{"formula": "Ga2Sb2S3Te3", "case": "sheet", "xc": "SCAN", "remark": "doubtful", "ionization energy [eV]": 5.15}